Calculated properties

When surface decomposition of CH2CCHCCH* to CH2CCHCC* + H* on the Al termination of NiAl(100) is calculated with RPBE//rev-vdW-DF2 (remark: not checked against measurements), the reaction energy for separately adsorbed reactants and products is 0.55 eV.
We ran r2SCAN meta-GGA on interstitial O near the a-HfO2/a-InGaZnO4 interface (interface 2, 6.9 Å into a-InGaZnO4, bonds to 1 In + 1 O + 1 Zn (q = 0) and to 1 Ga + 3 Zn (q = -2)) (remark: one site in one model; a metastable level in HSE06; the glass itself may hold the carrier; includes a wider rearrangement of the stack; the same calculation in HSE06 missed its lab check) and found that its trap energy ET − EV for the 0/-1 transition, with respect to the a-InGaZnO4 valence band is 1.34 eV.
We ran HSE06 on r2SCAN+rVV10 geometries on monoclinic-phase HfO2 (P21/c) with 3.12% of anion sites occupied by N and 3.12% by H (σ = 0, Hf32O60N2H2 supercell) (remark: not checked against measurements) and found that its energy difference from the polar Pca2_1 phase, E − E(Pca2_1) is -86.7 meV per formula unit.
We ran LAK on r2SCAN geometries on an O atom (bonded to 4 In; 3.47 Å from the defect) at two interstitial H from a split H2 (charge 0; as one H on metal and a hydroxyl; the metals nearest to either H are In at 1.7 Å, Zn at 2.5 Å, Ga at 2.6 Å, In at 2.6 Å and Ga at 3.0 Å) in amorphous InGaZnO_x (In/Ga/Zn molar ratio 2/1/1) (remark: such values missed their lab check; a learned potential made the glass; the structure isn't a minimum in HSE06; the sign means little, as η is near 1) and found that its ¹⁷O QCC (C_Q) is -2.40 MHz.
We ran HISS on a near-interface O dangling bond back-bonded to three Hf for amorphous HfO2 on monolayer WS2 (1.8 Å into the amorphous HfO2 from interface 1, total charge 0, reaction: O-H + H′2 → O-H′ + HH′) (remark: one path at one site in one model; an end point may not be fully relaxed; more than one step, with one saddle converged; not checked against measurements) and found that its reverse barrier is 1.13 eV.
When outward diffusion of N at the Al/Ir-terminated IrAl(110) surface (the most weakly bound atom of an adsorbed layer of 5.9 N atoms/nm² (3 per cell), with the others left on the surface, from its most stable site 2.15 to 4.3 Å deep to that up to 2.15 Å deep) is calculated with rev-vdW-DF2 + harmonic transition-state theory (remark: not checked against measurements; the layer reconstructs the surface, and other reconstructions may be lower; a whole plane shifted sideways, so it may depend on the slab's size), the log₁₀(k/s⁻¹) at 200 °C is 2.4, the log₁₀(k/s⁻¹) at 300 °C is 4.2 and the log₁₀(k/s⁻¹) at 400 °C is 5.5.
We ran HSE06 hybrid DFT on Mg_{Zr}-Y_{Zr} in monoclinic ZrO2 in P21/c (minimum-energy configuration at every charge state) (remark: not checked against measurements) and found that its defect relaxation volume for q = 0 is 5.6 Å3.
We ran LAK on r2SCAN geometries on a Zn atom (bonded to 4 O; 4.00 Å from the defect) at an O vacancy holding one H (charge +1; as H on metal; the missing O was bonded to 2 In, 1 Ga and 1 Zn; nearest metals Ga at 1.8 Å, Zn at 2.1 Å, In at 2.2 Å, In at 2.5 Å and In at 3.4 Å) in amorphous InGaZnO_x (In/Ga/Zn molar ratio 3/2/1) (remark: such values missed their lab check; a learned potential made the glass) and found that its zinc-67 quadrupolar coupling C_Q is 22.1 MHz.